Computed values

formula  case  theory  remark  work function with the adsorbate [eV]
bare (010) surface of NiSi (space group Pnma, b < a and b < c)  intact adsorbed SiCl2, coverage 0.89 per nm²  r2SCAN on r2SCAN+rVV10 geometries  the thin slab distorts; the surface is metastable, as it has a lower form; at best metastable, as a reacted form is lower  4.94
bare (111)-oriented copper surface  intact adsorbed SiMe(NMe2)3, coverage 1.14 per nm²  r2SCAN on r2SCAN+rVV10 geometries  -  2.85
bare (110)-oriented molybdenum surface  intact adsorbed TiF4, coverage 0.89 per nm²  r2SCAN on r2SCAN+rVV10 geometries  -  5.05
bare (111)-oriented platinum surface  reacted GaEt3 (split into C2H5Ga (on Pt) and 2 × C2H5 (on Pt)), coverage 0.94 per nm²  r2SCAN on r2SCAN+rVV10 geometries  other products may be lower  4.55
bare (110)-oriented tantalum surface  intact adsorbed SiMe3(NMe2), coverage 0.81 per nm²  r2SCAN on r2SCAN+rVV10 geometries  -  3.44
bare cubic TaN(100), distorted  reacted W(NtBu)2(NMe2)2 (split into C10H24N3W (on N and Ta) and C2H6N (on Ta)), coverage 0.65 per nm²  r2SCAN on r2SCAN+rVV10 geometries  the thin slab distorts; the surface is metastable, as it has a lower form; other products may be lower  2.67
bare (0001)-oriented cobalt surface  intact adsorbed tricarbonyl(1,3-cyclohexadiene)ruthenium, coverage 1.19 per nm²  r2SCAN on r2SCAN+rVV10 geometries  -  4.00
bare (111)-oriented iridium surface  intact adsorbed SiMe3(NHSiMe3), coverage 0.98 per nm²  r2SCAN on r2SCAN+rVV10 geometries  at best metastable, as a reacted form is lower  4.86
bare (111)-oriented palladium surface  reacted HCl (split into Cl (on Pd) and H (on Pd)), coverage 0.95 per nm²  r2SCAN on r2SCAN+rVV10 geometries  other products may be lower  5.38
bare Ti(0001)  adsorbed product of the step N2H4 → NHNH2* + H* (N2H4 dissociates at a bond to H), coverage 0.84 per nm²  r2SCAN on r2SCAN+rVV10 geometries  the product may have lower forms  3.81
bare (110)-oriented tungsten surface  reacted CF2 (split into CF (on W) and F (on W)), coverage 0.88 per nm²  r2SCAN on r2SCAN+rVV10 geometries  other products may be lower  5.09
bare (111)-oriented aluminum surface  intact adsorbed hexafluoroacetylacetone (enol), coverage 0.91 per nm²  r2SCAN on r2SCAN+rVV10 geometries  -  4.47
clean C54 TiSi<sub>2</sub>(001) surface  intact adsorbed octafluorocyclobutane, coverage 0.64 per nm²  r2SCAN on r2SCAN+rVV10 geometries  the thin slab distorts; the surface is metastable, as it has a lower form; at best metastable, as a reacted form is lower  3.57